Computed values

CH3CCHCCH adspecies on the Al termination of NiAl(100) was studied in rev-vdW-DF2, where its smallest bond length between C of the adsorbate and Al of the surface equals 1.98 Å and its maximum C–C bond distance in the adsorbate equals 1.54 Å.

Within rev-vdW-DF2, CHCCHCCF2 adsorbed on Al/Cu-terminated θ-CuAl2(101) is found to have a smallest bond length between C of the adsorbate and Al of the surface of 1.97 Å, a smallest bond length between C of the adsorbate and Cu of the surface of 2.12 Å, a C-H bond length of the adsorbed species of 1.10 Å, a maximum C–C bond distance in the adsorbate of 1.48 Å and a longest intra-adsorbate C-F bond length of 1.41 Å.

Within rev-vdW-DF2, CH3 adsorbed on Al-terminated Al3Ta(110) precovered with 2.9 C2H5 per nm² (1.4 nm² cell) is found to have a smallest bond length between C of the adsorbate and Al of the surface of 2.01 Å and a C-H bond length of the adsorbed species of 1.10 Å.

Within rev-vdW-DF2, CHCHC adsorbed on Al-terminated D023-ZrAl3(110) is found to have a smallest bond length between C of the adsorbate and Al of the surface of 2.05 Å, a smallest bond length between C of the adsorbate and Zr of the surface of 2.27 Å, a maximum C–C bond distance in the adsorbate of 1.43 Å and a C-H bond length of the adsorbed species of 1.10 Å.